Q: What does r2SCAN on an unrelaxed geometry taken from a crystal give for gaseous Rh(C12H21Si)(C5H11Si)2 (C12H21Si has SMILES Cc1c(C)c([Si](C)(C)C)[c-](C)c1C, C5H11Si has SMILES [CH-]=C[Si](C)(C)C) (from the crystal with space group P212121, 4 formula units per primitive cell)?
A: The E(S = 0) − E(S = 1) is 123 kJ mol⁻¹.